DFT results

| Crystal | Symmetry | Case | Theory | Remark | Result |
|---|---|---|---|---|---|
| amorphous SiO2 with 4.1 OH per nm² | - | surface O atom (bonded to Si; accepting an H bond from N, accepting an H bond from O; 0.4 Å below the adsorbate-free surface's top heavy atom) beside reacted trimethyl(pyrrolidino)silane (turned into C7H18NSi (with H from the slab, with no bond to the surface)), coverage 0.69 per nm² | r2SCAN on r2SCAN+rVV10 geometries | one small patch, and a learned potential made the glass; the surface is metastable, as it has a lower form; other products may be lower | ground-state Bader charge of O -1.52 e; Bader charge of O with the core hole (hole charge included) -0.85 e |
| monoclinic hafnium oxide | - | Rh in an interstitial position, charge +3, atom: O with 1 Rh at 2.02 Å and 3 Hf at 2.13 to 2.22 Å, 2.0 Å from the defect | r2SCAN | - | ground-state Bader charge of O -1.19 e; defect-induced change in the Bader charge on oxygen 0.10 e |
| gaseous bis(acetylacetonato)palladium (Pd(acac)2) | - | O atom (bonded to C and Pd; one of 4 alike), free molecule | r2SCAN on r2SCAN+rVV10 geometries | - | ground-state Bader charge of O -1.10 e; Bader charge of O with the core hole (hole charge included) -0.68 e |
| monoclinic HfO<sub>2</sub>(010) sandwiched between TiN(001) electrodes with an excess of 3.7 O atoms/nm² | - | O atom (bonded to 1 Ti at 1.95 Å and 2 Hf at 2.12 to 2.21 Å; 3.1 Å from the defect's centre; 2.1 Å into the monoclinic HfO2(010) from the electrode's outer plane) at C on N's site (in the electrode's outer plane) in a stack | r2SCAN | one small model of the interface | ground-state Bader charge of O -1.30 e; increase in electron population on the core-hole atom from states within about 1 eV of the Fermi energy 0.00 |
| Co (cobalt) | P6<sub>3</sub>/mmc | O hopping between interstitial positions, ferromagnetic phase, highest saddle-point configuration of the 3D diffusion pathway, 4 Co in the first shell of O | RPBE | - | Bader charge on O -1.00 e; oxygen atomic volume V from Bader partitioning 7.9 Å³; magnetic moment on the O atom 0.15 μ_B; change in total magnetic moment relative to the perfect crystal -0.1 μ_B |
| alpha-Al2O3 | R-3c | vanadium (V, which isn't a vacancy) on Al's site, charge +2 | r2SCAN | - | avg. Bader charge (3 O sites, 1.8 Å from defect center) -1.30 e; avg. Bader charge (3 O sites, 2.0 Å from defect center) -1.50 e; QTAIM charge of a single Al atom 2.7 Å away from the defect centre 2.51 e; avg. Bader charge (3 Al sites, 2.9 Å from defect center) 2.51 e; avg. Bader charge (3 O sites, 3.2 Å from defect center) -1.67 e; avg. Bader charge (2 Al sites, 3.3 Å from defect center) 2.51 e |
| dimer-reconstructed Si<sub>0.5</sub>Ge<sub>0.5</sub>(100) bearing OH on Si and H on Ge in all dimers, in an alternating left-right pattern along the row | - | surface O atom (bonded to Si, and to Si of the adsorbate; 0.1 Å above the adsorbate-free surface's top heavy atom) beside the adsorbed product of the step O-H* + SiMe3(NMe2) → O-SiMe3* + HNMe2, surface coverage 0.82 nm⁻² | r2SCAN on r2SCAN+rVV10 geometries | one random arrangement of the alloy; the product may have lower forms | ground-state Bader charge of O -1.65 e; Bader charge of O with the core hole (hole charge included) -0.96 e |
| gaseous carbonyl sulfide (COS) | - | O atom (bonded to C), isolated molecule | r2SCAN on r2SCAN+rVV10 geometries | - | ground-state Bader charge of O -1.09 e; Bader charge of O with the core hole (hole charge included) -0.60 e |